PET-MAD-S 1.6 (machine-learned potential) predicts that MgYAu₂Cd₂ (P-3m1) ((0001) plane strained biaxially by +0.5%) has a mean atomic volume of 21.2 Å^3/atom.
DFT (r2SCAN) predicts that ScSbO₄ (Cmmm) (+0.8% [010] uniaxial strain) (remark: without LO-TO splitting) has a highest optical phonon frequency at Γ of 776 1/cm.
r²SCAN+D3(BJ) gives Sn2PtS3Se3 (P3m1) (-2.4% uniaxial strain along [0001]) a mean atomic volume of 22.6 Å^3/atom.
hybrid DFT (HSE06) gives HfZr2Ir6Pt3 (C2/m) a DOS near EF (about ±0.4 eV) of 0.329 states/eV per atom, an isotropic shear modulus μ (Hill approximation) of 180.6 GPa, an E_Hill of 448.4 GPa, a highest Γ-point phonon frequency of the simulation cell of 222.3 1/cm, a mixing energy relative to ZrIr₂Pt and HfIr₂Pt in the P4/mmm structure of 0.402 meV/atom and a ν (Hill average) of 0.242.
MACE-MPA-0 (machine-learned potential) gives Mg₃Sn₂Se₅ (R-3m) a bulk modulus B0 of 55 GPa.
DFT (LDA) predicts that NaCdP (F-43m) has a mean atomic volume of 20.3 Å^3/atom.
vdW-DF-C09 gives CaYAgZn (F-43m) a mean atomic volume of 22.4 Å^3/atom.
SevenNet-l3i5 (machine-learned potential) predicts that Co2NbSi2 (I4/mmm) (remark: without LO-TO splitting) has a highest optical phonon frequency at Γ of 564 1/cm.